First-principles data

We ran r²SCAN+rVV10 on the Al(111)/w-Al0.86B0.14N(0001)/Al(111) capacitor in short circuit (thickness 8 cation planes, cation-ordered alloy (zigzag chains of the less abundant cation), fcc-Al strained in plane to the ferroelectric, atomically sharp interfaces, monodomain) (remark: not checked against measurements) and found that its lower principal strain of the electrode to fit the film (positive if tensile) is -5.2 % and its higher principal strain of the electrode to fit the film (positive if tensile) is -4.9 %.

When a shorted metal-ferroelectric-metal structure of Pca2_1 ZrO2(001) with N-terminated ZrN(111) as top and bottom electrodes (8 cation planes thick, rock-salt ZrN strained to fit the film, single domain, polarization counted from cubic fluorite) is calculated with r²SCAN+rVV10 (remark: not checked against measurements), the lower principal strain of the electrode to fit the film (positive if tensile) is -6.2 % and the higher principal strain of the electrode to fit the film (positive if tensile) is -6.0 %.

When a (100) slab of the tetragonal P42/nmc polymorph of ZrO2 between short-circuited Rh(110) capacitor plates (8 cation planes thick, polar-phase lattice imposed, pseudocubic Miller indices, fourfold axis in the interface plane along the polar phase's long axis, fcc rhodium strained to the film, atomically sharp single-domain model) is calculated with r²SCAN+rVV10 (remark: not checked against measurements), the lower principal strain of the electrode to fit the film (positive if tensile) is -1.8 % and the higher principal strain of the electrode to fit the film (positive if tensile) is 0.0 %.

When a shorted capacitor of wurtzite Zn0.67Mg0.33O (0001) between B-ended ZrB2(0001) electrodes (8 cation planes thick, ordered alloy with zigzag chains of the rarer cation, AlB2-type ZrB2 strained to fit the film, abrupt single-domain model) is calculated with r²SCAN+rVV10 (remark: not checked against measurements), the lower principal strain of the electrode to fit the film (positive if tensile) is 2.3 % and the higher principal strain of the electrode to fit the film (positive if tensile) is 2.3 %.